Task: estimate the optB88-vdW//rev-vdW-DF2 result for CH₃CH(ads) → CH₃C(ads) + H(ads) on RhAl(110) with mixed Al/Rh termination (remark: not checked against measurements).
Answer: surface reaction energy ΔE, each adsorbate in its own cell -0.09 eV

Q: What does rev-vdW-DF2 give for Si₂Cl₆ on an otherwise clean Ru(0001) surface (coverage 0.99 per nm², intact) (remark: at best metastable, as a reacted form is lower in r2SCAN+rVV10)?
A: The minimum Cl-Ru distance between adsorbate Cl and surface Ru is 2.61 Å.

Q: What does r2SCAN+rVV10 give for Hf-substituted perovskite SrTiO₃ (1 Hf on Ti sites per 4 formula units) ((110) film clamped to the lattice of SrRuO3, space group P1) (remark: not checked against measurements; for one orientation of the dopants)?
A: The energy of the strained cell relative to the stress-free cell is 19.3 meV per formula unit, the ½(σ11 + σ22) in the film plane (positive when tensile) is -3.6 GPa and the applied in-plane strain ε∥ (biaxial, tensile > 0) is -0.91 %.

Task: estimate the PBEsol on HSE06 geometries result for Cu_Ti in anatase titanium dioxide (I4₁/amd) (charge -2, spin 1/2, about C2v symmetry, nucleus: Ti with 6 O at 1.83 to 2.02 Å, 2.99 Å from the atom with the most spin, mean of 4 alike) (remark: not checked against measurements).
Answer: nuclear quadrupole coupling constant CQ of ⁴⁷Ti -13.5 MHz

Q: What does r2SCAN give for an O atom (bonded to 4 In; 2.89 Å from the defect) at an O vacancy holding one H (charge +1; as H on metal; the missing O was bonded to 3 In; nearest metals In at 2.2 Å, In at 2.2 Å, In at 2.3 Å, In at 3.8 Å and In at 3.8 Å) in amorphous In₂O₃ (a-In₂O₃) (remark: such values missed their lab check; a learned potential made the glass)?
A: The C_Q (e²qQ/h) of ¹⁷O is 1.61 MHz and the asymmetry parameter η of the electric field gradient tensor is 0.86.

Task: estimate the PBEsol result for the Si_Co–V_Co complex in hcp cobalt (P6₃/mmc) (in the lowest form on its migration path) (remark: a rival form or path lies close; the same calculation in RPBE missed its lab check).
Answer: minimum principal component of the elastic dipole tensor (positive = expansive) -7.2 eV, median of the three elastic dipole tensor eigenvalues (positive when the crystal tends to expand) -5.8 eV and largest eigenvalue of the defect force-dipole tensor (positive when the defect expands the lattice) -5.3 eV

Q: What does rev-vdW-DF2 give for the reaction Rh(acac)(CO)2* → Rh(CH3C(O)CHC(CH2)O)(CO)2* + H* on Rh(111) precovered with 3.8 NH per nm² (1.57 nm² cell, acac: acetylacetonate) (remark: this method missed its lab check on clean surfaces' barriers)?
A: The activation barrier relative to the adsorbed reactant is 0.38 eV, the transition-state energy referenced to the vapour-phase reactant is -2.45 eV and the transition-state energy relative to that on the clean surface, both referenced to the gas phase is 0.47 eV.

Q: What does rev-vdW-DF2 give for CO adlayer on the Al/Ni-terminated NiAl(110) surface (0.94 nm² cell) (remark: not checked against measurements; a forced packing, past saturation; lies above a mixture of thinner and denser layers in rev-vdW-DF2)?
A: The average E_ads at 13.8 adsorbates/nm², negative for exothermic adsorption is -0.73 eV.

Q: What does LDA on r2SCAN geometries give for shear displacement of 1/2[11̄0] across the (111) slip plane in boron phosphide (F4̄3m) (in the glide set) (remark: not checked against measurements)?
A: The unstable stacking fault energy γ_usf with in-plane relaxation also allowed is 2837 mJ/m².

Task: estimate the r2SCAN+rVV10 result for AlCl3 adsorbed on bare RuAl(110) (coverage 1.00 per nm², intact) (remark: this method missed its lab check; counts from the monomer, though the vapour can be largely dimers; at best metastable, as a reacted form is lower in r2SCAN+rVV10).
Answer: ΔE_ads (negative means binding) -2.58 eV

Q: What does r2SCAN+rVV10 give for a substrate-free ZrO₂ film with a thickness of 12 cation layers, cut parallel to the (001) plane of the polar Pca21 crystal (polar axis c, with 2 H2O taken up on each face and 1 × (H⁺ taken off on the positive face and H⁺ added on the negative face) per 27 Å² cell) (remark: not checked against measurements)?
A: The expansion (+) or contraction (−) of the 1–2 cation layer spacing relative to bulk (numbering starts at the face the polarization points toward) is -0.2 %, the expansion (+) or contraction (−) of the 2–3 cation layer spacing relative to bulk (numbering starts at the face the polarization points toward) is -0.5 %, the expansion (+) or contraction (−) of the 3–4 cation layer spacing relative to bulk (numbering starts at the face the polarization points toward) is -0.1 %, the expansion (+) or contraction (−) of the 4–5 cation layer spacing relative to bulk (numbering starts at the face the polarization points toward) is -0.2 %, the expansion (+) or contraction (−) of the 5–6 cation layer spacing relative to bulk (numbering starts at the face the polarization points toward) is -0.1 % and the expansion (+) or contraction (−) of the 6–7 cation layer spacing relative to bulk (numbering starts at the face the polarization points toward) is -0.1 %.

Q: What does LC-ωPBE-D3(BJ)/SMD//B3LYP-D4 give for the aqueous cleavage of the Si-N bond of Si(NH2)2F-NHSiH3 (a cluster model of silicon nitride) by NH2OH (by its O) (3 further explicit waters, etchant at 1 mol/L, associative path) (remark: this method missed its lab check)?
A: The G_rel of the 4th intermediate (adduct, 25 °C, separated reactants as reference) is 1.5 kJ mol⁻¹, the Gibbs energy of the fifth transition state relative to the separated reactants (Si-O forms, 25 °C) is 34.7 kJ/mol, the free energy of intermediate 5 (adduct) at 25 °C with respect to the separated reactants is -43.7 kJ mol⁻¹, the Gibbs free energy of intermediate 6 (adduct) relative to the separated reactants at 25 °C is 9.6 kJ mol⁻¹, the G(Int7, adduct) − G(separated reactants) at 25 °C is 2.7 kJ mol⁻¹ and the Gibbs energy of the eighth transition state relative to the separated reactants (Si-N breaks, 25 °C) is 8.6 kJ/mol.

Q: What does a collision-limit estimate on ωB97M-V//PBE0-D3(BJ) give for the gas-phase reaction AsEt2 → AsEt + Et (remark: not checked against measurements)?
A: The common logarithm of an upper bound on the high-pressure-limit rate constant in s⁻¹ at 200 °C is -6.6, the common logarithm of an upper bound on the high-pressure-limit rate constant in s⁻¹ at 300 °C is -2.0 and the common logarithm of an upper bound on the high-pressure-limit rate constant in s⁻¹ at 400 °C is 1.3.

Task: estimate the r2SCAN ΔSCF on r2SCAN+rVV10 geometries result for a C atom (in C7H9Ru; bonded to 3 H and C) of the adsorbed product of the step O-H* + Ru(EtCp)2 → O-Ru(EtCp)* + EtCpH on hydroxylated (0001) surface of α-Al₂O₃ with a bridging OH density of 15.3 nm⁻² (coverage 0.73 per nm²) (remark: not checked against measurements; the product may have lower forms).
Answer: core-level C 1s binding-energy shift (relative to C bonded to 3 H and C in gaseous Ru(EtCp)2) -1.04 eV, initial-state part of the C 1s shift (relative to C bonded to 3 H and C in gaseous Ru(EtCp)2) -0.29 eV and final-state (screening) part of the C 1s shift (relative to C bonded to 3 H and C in gaseous Ru(EtCp)2) -0.75 eV

Task: estimate the rev-vdW-DF2 on r2SCAN+rVV10 geometries result for single Pt atom on freestanding 1T-HfSe₂ monolayer with one Se vacancy in the top Se layer (remark: not checked against measurements; leaving the opening costs more).
Answer: ΔE‡ for downward passage through the sheet, relative to the landing site on the upper face 2.04 eV and penetration barrier from below, relative to the landing site 0.48 eV

Q: What does LAK on r2SCAN geometries give for an O atom (bonded to 1 In, 1 Ga and 1 Zn; 3.38 Å from the defect) at interstitial H (charge -1; as a hydroxyl; nearest metals Ga at 2.5 Å, Ga at 2.5 Å, Zn at 2.6 Å, Zn at 3.0 Å and In at 3.3 Å) in amorphous InGaZnO₄ (a-InGaZnO₄) (remark: such values missed their lab check; a learned potential made the glass; it may ionize in a larger cell; metals trap two of the electrons, and in HSE06 such forms are almost never as stable as charge +1; includes a lasting rearrangement of the glass)?
A: The C_Q (e²qQ/h) of ¹⁷O is 4.82 MHz.

Q: What does PBEsol on r2SCAN+rVV10 geometries give for a perovskite-type SrTiO₃/SrHfO₃ superlattice with (111) interfaces (1 and 3 cation planes in turn, stress-free, space group P21/c, pseudocubic axes a ≤ b ≤ c) (remark: not checked against measurements)?
A: The average Born effective charge of Hf along the a axis is 6.01 e, the mean Born charge of hafnium in the b direction is 5.98 e, the mean hafnium Born dynamical charge along c is 5.98 e, the average Born effective charge of O along the a axis is -2.86 e, the mean Born charge of oxygen in the b direction is -2.85 e and the mean oxygen Born dynamical charge along c is -2.85 e.

Task: estimate the PBEsol ΔSCF on r2SCAN+rVV10 geometries result for a Ta atom (bonded to 5 N, and to O of the surface) of intact adsorbed Ta(NMe2)5 on (1̄11)-oriented monoclinic HfO₂ after surface hydroxylation (2.3 × 10¹⁴ terminal and 2.3 × 10¹⁴ bridging OH groups/cm²) (coverage 0.76 per nm²) (remark: its lab check passed, but had no case like this; its calibration, in a metal, may not carry over; at best metastable, as a reacted form is lower; less sure for a transition metal in a compound).
Answer: Ta 4f7/2 XPS binding energy referred to the vacuum level of the surface before adsorption and calibrated to a single measured peak 28.63 eV

Q: What does harmonic transition-state theory on optB88-vdW//rev-vdW-DF2 give for the decomposition of surface-bound Ir(CH₂CHCH₂)(CO)₃ to surface-bound Ir(CH₂CCH₂)(CO)₃ and hydrogen adatom on Ir(211) (remark: the same calculation in rev-vdW-DF2 missed its lab check on barriers; it probably has a faster way to split)?
A: The base-10 logarithm of the forward reaction rate constant in s⁻¹ at 200 °C is 13.0, the base-10 logarithm of the forward reaction rate constant in s⁻¹ at 300 °C is 13.1, the base-10 logarithm of the forward reaction rate constant in s⁻¹ at 400 °C is 13.1, the log10 of the backward rate constant in site⁻¹ s⁻¹ at 300 °C and unit coverages is 2.3 and the log10 of the reaction probability per incident gas molecule at 300 °C is 0.0.

Task: estimate the r2SCAN ΔSCF on r2SCAN+rVV10 geometries result for a C atom (in C12H30HfN3; bonded to 2 H, N and C; one of 6 alike) of the adsorbed product of the step N-H* + Hf(NEt2)4 → N-Hf(NEt2)3* + HNEt2 on β-Si₃N₄(0001) (6.0 NH₂/nm², 6.0 NH/nm²) (coverage 0.67 per nm²) (remark: not checked against measurements; the product may have lower forms).
Answer: core-level C 1s binding-energy shift (relative to C bonded to 2 H, N and C in gaseous Hf(NEt2)4) -1.20 eV, initial-state part of the C 1s shift (relative to C bonded to 2 H, N and C in gaseous Hf(NEt2)4) -0.39 eV and final-state (screening) part of the C 1s shift (relative to C bonded to 2 H, N and C in gaseous Hf(NEt2)4) -0.81 eV

Task: estimate the transition-state theory on HSE06-D3(BJ)//r2SCAN+rVV10 result for the reaction O-H* + SiPh(OMe)3 → O-SiPh(OMe)2* + MeOH (first ligand exchange) on amorphous SiO₂ with 4.1 OH groups per square nanometer (1.45 nm² cell) (remark: r2SCAN+rVV10 missed its lab check on barriers; one patch of a glass that a learned potential made).
Answer: log10 k (s⁻¹) for barrier crossing from the adsorbed state, 100 °C -6.4, log10 k (s⁻¹) for barrier crossing from the adsorbed state, 200 °C -2.4, log10 k (s⁻¹) for barrier crossing from the adsorbed state, 300 °C 0.2 and log10 k (s⁻¹) for barrier crossing from the adsorbed state, 400 °C 2.0

Q: What does r2SCAN+rVV10 give for the etch step (*Si)GeH3 + H2O(g) → *SiH + GeH3(OH)(g) (H2O breaking the last Ge-Si back bond) on H-terminated Si(111) (one H per surface Si atom) (1.15 nm² cell) (remark: this method missed its lab check on barriers)?
A: The activation barrier relative to the adsorbed reactants is 1.78 eV, the transition state energy ETS referenced to the free reactants is 1.66 eV, the energy barrier for the back reaction from the adsorbed product complex is 1.48 eV and the overall activation barrier including desorption (largest uphill energy difference from any state to a later one) is 1.78 eV.

Q: What does RPBE//r2SCAN+rVV10 give for the reaction H* + H* → H2(g) (recombinative desorption) with one atom from each of two neighbouring top atoms that aren't dimerised (GeH-H and GeH-H) on H-covered Si(001)-2×1, with its top three layers of Ge (2.36 nm² cell) (remark: r2SCAN+rVV10 missed its lab check on barriers; a lower path may exist)?
A: The activation energy is 1.95 eV and the reverse barrier height with respect to the products in their adsorbed state is 2.29 eV.

Q: What does r2SCAN on r2SCAN+rVV10 geometries give for an N atom (in C5H9N2, which has no bond to the surface; bonded to 3 C; one of 2 alike) of reacted 1,3-dimethylimidazol-2-ylidene (turned into C5H9N2 (with H from the slab, with no bond to the surface)) on 4H-SiC(0001), with one OH on each top Si atom (coverage 1.02 per nm²) (remark: an idealized termination; other products may be lower; less sure, as electrons probably drifted into a level that the hole pulls down)?
A: The QTAIM charge of N in the presence of the core hole, including the hole's charge is -1.21 e and the Bader electrons gained by the adsorbate upon core-hole creation (overestimates the charge transfer) is 0.12.

Task: estimate the B3LYP-D4/C-PCM with no outer waters result for the water-solvated [CrO₂(H₃SiO₄)(OH)] complex (tetrahedral, singlet, ligand bound by 1 O, protonated at O ×3; ligand, in any protonation state: silicate).
Answer: length of the O–H bond to the most positive H atom 0.978 Å, zero point energy EZP 177.0 kJ mol⁻¹ and coordination number of the Cr center 4

Q: What does ωB97M-V/SMD//B3LYP-D4 give for the aqueous cleavage of the Si-N bond of Si(NH2)2-NH in the ring Si(NH2)2NH(SiH2NH)2 (a cluster model of silicon nitride) by water (3 further explicit waters, in pure water, associative path) (remark: this method missed its lab check)?
A: The electronic energy of the reactant complex relative to the isolated reactants is -41.2 kJ mol⁻¹, the electronic energy of the Si–O bond-forming first transition state with respect to the separated reactants is 26.2 kJ mol⁻¹, the electronic energy of INT1 (adduct) relative to the isolated reactants is -66.4 kJ mol⁻¹, the electronic energy of TS2 (H transfer) relative to the separated reactants is -20.0 kJ mol⁻¹, the electronic energy of the second intermediate (adduct) relative to the isolated reactants is -28.1 kJ mol⁻¹ and the E_elec of the Si–N cleavage/H-transfer transition state TS3 relative to the sum of the isolated reactant energies is -22.0 kJ mol⁻¹.

Task: estimate the PBE0-D3(BJ)//ωB97X-D3(BJ) result for the gas-phase dissociative electron attachment e⁻ + InMe2(NiPr2) → InMe(NiPr2) + CH3⁻ (remark: not checked against measurements).
Answer: thermodynamic energy threshold E_thr at 0 K 2.69 eV

Q: What does rev-vdW-DF2 give for Hf(CH3)2 adsorbed on Hf/N-terminated HfN(100)?
A: The nearest surface N distance from adsorbate Hf is 2.06 Å, the minimum Hf-Hf bond length between adsorbate and surface is 3.08 Å, the nearest surface Hf distance from adsorbate C is 2.50 Å, the intra-adsorbate Hf–C bond length is 2.26 Å and the maximum C-H bond length within the adsorbate is 1.13 Å.

Task: estimate the optB88-vdW//r2SCAN+rVV10 result for the reaction HfCl4 → HfCl3* + Cl* at a full inhibitor layer of isopropanol (bound by iPrOH → C3H7O* + ½ H2; 4.0 per nm²), less one molecule per cell, on bare W(110) (1.48 nm² cell) (remark: not checked against measurements; an unconfirmed saddle).
Answer: ΔETS (vs. separated reactants) -2.25 eV and TS energy on the inhibited surface relative to that on the uninhibited surface, each at its best site 0.19 eV

Task: estimate the HSE06 result for Be_Ga in gallium nitride (in its lowest form at each charge) (remark: not checked against measurements).
Answer: ΔEf (q = 0) at a hydrostatic volume change ΔV/V0 = -1.5% -68 meV, ΔEf (q = 0) at a hydrostatic volume change ΔV/V0 = +1.5% 58 meV, ΔE_form (-2% biaxial strain, (001) plane, q = 0) -227 meV, ΔE_form (+2% biaxial strain, (001) plane, q = 0) 205 meV, strain-induced shift in formation energy for charge state q = 0, uniaxial stress along [100], ε = -1% -37 meV and strain-induced shift in formation energy for charge state q = 0, uniaxial stress along [100], ε = +1% 36 meV

Q: What does HSE06 on r2SCAN geometries give for an In atom (neighbours O at 2.05, 2.06, 2.13, 2.24 and 2.55 Å; nearest metal In at 3.40 Å; 2.56 Å from the defect) at interstitial H (charge 0; as H on metal; nearest metals In at 2.2 Å, In at 2.6 Å, Ga at 2.6 Å, In at 2.7 Å and In at 3.0 Å) in amorphous 4:1:1 indium-gallium-zinc oxide (remark: a learned potential made the glass; the structure isn't a minimum in HSE06; this method's Ga and In couplings were 30 to 70% too small in two measured radicals; the isotropic part lacks core polarization; this form is never the stable one in HSE06)?
A: The ¹¹⁵In isotropic hyperfine coupling constant is -81.0 MHz, the ¹¹⁵In A-tensor principal value (smallest by absolute value) is -77.1 MHz, the second-strongest principal hyperfine coupling to the indium-115 nucleus is -82.8 MHz and the largest-magnitude principal value of the ¹¹⁵In hyperfine tensor is -83.2 MHz.

Q: What does ωB97M-V//ωB97X-D3(BJ) give for the gas-phase dissociative electron attachment e⁻ + RuCp(CO)2 → RuCp(CO)⁻ + CO (remark: not checked against measurements)?
A: The thermodynamic energy threshold E_thr at 0 K is 1.03 eV.